Crystal & Case & Functional & Remark & Result \\
\hline
low-density a-InGaZnO₄ (ρ = 4.75 g/cm³) & O atom (of a hydroxyl; neighbours Ga at 1.97 Å (which has 4 O), In at 2.24 Å (5 O), Zn at 2.31 Å (5 O); H at 0.966 Å; 0.97 Å from the defect) at interstitial H (charge +1; as a hydroxyl; nearest metals Ga at 2.4 Å, In at 2.6 Å, Zn at 2.8 Å, Ga at 3.2 Å and Zn at 3.3 Å) & r²SCAN ΔSCF & a learned potential made the glass; without the cell's charged background, about 0.2 eV higher per unit of positive charge & core-level O 1s binding-energy shift (relative to its element's mean in the defect-free film) 1.90 eV \\
bare Ir(111) & C atom (in CH3Al; bonded to 3 H and Al) of reacted AlHMe2 (split into CH3Al (on Ir), H (on Ir) and CH3 (on Ir)), coverage 0.98 per nm² & RPBE ΔSCF on r²SCAN+rVV10 geometries & not checked against measurements; other products may be lower & core-level C 1s binding-energy shift (relative to C bonded to 3 H and Al in gaseous AlHMe2, after adding the adsorbate-free surface's work function) -0.95 eV \\
cleavage of adsorbed CHCHCCHCHC into adsorbed CCHCHCCHC and one H adatom on the Si-terminated (021) face of TiSi₂ in the C49 structure (lattice constants ordered a < c < b) & - & harmonic transition-state theory on optB88-vdW//rev-vdW-DF2 & the same calculation in rev-vdW-DF2 missed its lab check on barriers & log10 of the backward rate constant in s⁻¹ (300 °C, per site at unit coverages) 9.2 \\
AlN(0001) with 0.75 ML OH and 0.25 ML H₂O on the top-layer Al atoms & band of the O-H stretch of hydrogen-bonded OH2 bonded to Al (the 2nd highest in wavenumber of 6 such; one mode per cell), 1.0 nm² cell & r²SCAN+rVV10 & the slab has an unscreened polarization field; noisy force constants; rough for a hydrogen-bonded group & anharmonic wavenumber (Morse estimate) 2764 cm-1 \\
clean (110) surface of tungsten & bis(cyclopentadienyl)dihydridomolybdenum adsorbed on a full inhibitor layer of butanethiol (bound by BuSH → C4H9* + S* + ½ H2; 2.7 per nm²), less one molecule per cell,, 1.48 nm² cell & transition-state theory on rev-vdW-DF2//r²SCAN+rVV10 & not checked against measurements; with estimated vibrations & Arrhenius activation energy of molecular desorption (250 °C) 2.62 eV; log10 of the rate constant of molecular desorption in s⁻¹ (150 °C) -13.3; log10 of the rate constant of molecular desorption in s⁻¹ (250 °C) -7.3; log10 of the rate constant of molecular desorption in s⁻¹ (350 °C) -3.3 \\
GaN with 8.33% cation-site La doping in the layered-hexagonal (h-BN-type) phase, layers held planar & clamped to the wurtzite phase's (0001) plane at +1% biaxial strain, one quasi-random Ga44La4N48 cell & r²SCAN+rVV10 & not checked against measurements & energy relative to the wurtzite film 470.6 meV per formula unit \\
α-cristobalite SiO2(101) with 4.9 single silanols per nm² & C atom (in a molecule with no bond to the surface; bonded to 2 H, C and S) of intact adsorbed BuSH, coverage 0.61 per nm² & PBEsol ΔSCF on r²SCAN+rVV10 geometries & its lab check passed, but had no case like this & core-level C 1s binding energy (from the vacuum level of the adsorbate-free surface, calibrated to one measured line) 290.99 eV \\
a single Mo adatom at a close-packed step, with Sn in every second site of its edge, of Mo(110) & - & RPBE & the adatom is metastable, as it's lower once it enters or rearranges the surface; the added element's arrangement is assumed & energy at the step's foot relative to the terrace -0.399 eV \\